* tetragonal IrO₂ (iridium oxide) (space group No. 136), Ta interstitial defect (Taᵢ): RPBE on r2SCAN geometries (remark: not checked against measurements) solution energy (against bulk Ta) 0.32 eV
* tetragonal NbAl₃ (niobium trialuminide) (space group No. 139), Rh replacing Nb (RhNb), rich limits set by the pure elements or spontaneous vacancies, ignoring other compounds: r²SCAN (remark: not checked against measurements) solution energy (Nb-rich, Rh from bulk Rh) 0.26 eV, solution energy (Al-rich, Rh from bulk Rh) -1.66 eV
* an extra Ni atom in amorphous WO3, charge +3, Fermi level at mid-gap, mean over cells' lowest sites: r2SCAN+rVV10 on r2SCAN geometries (remark: not checked against measurements; a learned potential made the glass; charge or spin leaves the guest in some cells; the glass settled further in some cells) solution energy (against bulk Ni) -1.93 eV, solution energy (against a free Ni atom) -6.78 eV
* an extra K atom in amorphous Ti42Si8N50, relaxed from the largest voids, mean over sites: PBEsol on r2SCAN geometries (remark: not checked against measurements; a learned potential made the glass) solution energy (against bulk K) 0.58 eV
* TaN (space group P-62m), interstitial P, most stable site, P taken from PH3 with release of H2: PBEsol on rescaled r2SCAN geometries (remark: not checked against measurements; the small cell strains the interstitial, raising its energy) solution energy (without zero-point energy) 4.62 eV, solution energy (with zero-point energy from r2SCAN) 4.48 eV
* Ta4N5 (space group I4/m), interstitial H, most stable site, H taken from H2 gas: r2SCAN+rVV10 on rescaled r2SCAN geometries (remark: not checked against measurements) solution energy (without zero-point energy) 1.18 eV, solution energy (with zero-point energy from r2SCAN) 1.35 eV
* cubic Au (gold) (space group No. 225), C–vacancy complex, C next to 5 Au, including the vacancy's formation, C taken from CH4 with release of H2: r²SCAN (remark: not checked against measurements) solution energy (without zero-point energy) 5.89 eV, solution energy (with zero-point energy) 5.31 eV
* TaSi2 (space group P6222), Bi on Si's site: RPBE on r2SCAN geometries (remark: not checked against measurements) solution energy (against bulk Bi and bulk Si) 3.46 eV
* an extra Mo atom in amorphous GeSe, charge +1, Fermi level at mid-gap, mean over cells' lowest sites: PBEsol on r2SCAN geometries (remark: not checked against measurements; a learned potential made the glass) solution energy (against bulk Mo) 0.28 eV, solution energy (against a free Mo atom) -6.84 eV
* amorphous phase of MgAl₂O₄, one H2 molecule, at one cell's lowest site, centred 2.37 Å from the nearest atom of the undisturbed glass, closest contact H to O 2.31 Å: rev-vdW-DF2 on r2SCAN+rVV10 geometries (remark: not checked against measurements; a learned potential made the glass) solution energy (from the free gas, negative if bound) 0.35 eV
* interstitial Co in amorphous Y₂Si₂O₇, charge +3, Fermi level at mid-gap, mean over cells' lowest sites: HSE06 on r2SCAN geometries (remark: not checked against measurements; a learned potential made the glass) solution energy (against a free Co atom) -1.12 eV
* Ta2N (space group P-31m), Pt on N's site, the lowest of the inequivalent sites: PBEsol on r2SCAN geometries (remark: not checked against measurements) solution energy (against bulk Pt and N2) 7.74 eV